Computed values

| compound | symmetry | functional | remark | formation energy per atom [eV atom⁻¹] |
|---|---|---|---|---|
| Mg2Zn3Se2Te3 | #160 | r²SCAN | - | -0.87 |
| Ga2BiSe4 | #126 | GGA-PBEsol | - | -0.52 |
| YSc2InN4 | #139 | GGA-PBE | - | -1.23 |
| B5N4P | #160 | PET-MAD-S 1.6 (machine-learned potential) | - | -0.84 |
| Rb4Cr5O12 | #1 | PBE+U | - | -1.99 |
| CaAu2ZrS4 | #7 | SevenNet-l3i5 (machine-learned potential) | - | -1.00 |
| Ga4B3Sb7 | #160 | r²SCAN | - | 0.17 |
| MgSc6HfO12 | #5 | r²SCAN | doubtful: it includes the strain energy of another functional's geometry | -3.57 |
| Pb2SiGe3 | #156 | GGA-PBEsol | - | 0.29 |
| Sb2TeSe | #166 | optB88-vdW | doubtful: it relaxed to a cell whose proportions differ from the given one's by over 8% | 0.00 |
| HfW3Si8 | #65 | GGA-PBEsol | - | -0.43 |
| PbHgS2 | #166 | GGA-PBEsol | - | -0.29 |
| Pd4SiGe3 | Pm | PET-OMat-S (machine-learned potential) | - | -0.46 |
| BaCaTi2O6 | R3m | MACE-MPA-0 (machine-learned potential) | - | -3.22 |
| Y2ScAlN4 | #160 | GGA-PBEsol | - | -1.66 |
| VAl2Ge | #123 | SevenNet-l3i5 (machine-learned potential) | - | -0.08 |
| Al5PAs4 | #119 | GGA-PBE | - | -0.51 |
| ZrTiSiGe | #47 | GGA-PBEsol | - | -0.59 |
| Y2Ge2O5 | P-3m1 | GGA-PBE | doubtful: it includes the strain energy of another functional's geometry | -2.11 |
| InAl2As2Sb | #44 | PBE+D3(BJ) | doubtful: it includes the strain energy of another functional's geometry | -0.22 |
| YLuAl2O6 | #121 | GGA-PBE | - | -3.25 |
| Y2CuGa8 | P4/mmm | GGA-PBE | - | -0.40 |
| PbSi5N8 | #82 | GGA-PBEsol | doubtful: it includes the strain energy of another functional's geometry | -0.71 |
| half-Heusler LuNiSb | F-43m | PET-OMat-S+D3(BJ) (machine-learned potential) | - | -0.92 |
| Zn2Cd2SSeTe2 | #25 | r²SCAN | - | -0.65 |
| In3GaSe4 | #156 | LDA | doubtful: it includes the strain energy of another functional's geometry | -0.49 |
| CrGa4 | Im-3m | LDA | - | -0.16 |
| Sn4Se5Te3 | P3m1 | PBE+D3(BJ) | - | -0.13 |
| LiSnSb | #36 | GGA-PBE | doubtful: it includes the strain energy of another functional's geometry | -0.22 |
| Ru2GeSi | #11 | GGA-PBEsol | - | -0.43 |
| In3PAsSb | #6 | rSCAN | doubtful: it includes the strain energy of another functional's geometry | -0.28 |
| SnSi5 | #156 | r²SCAN | - | 0.11 |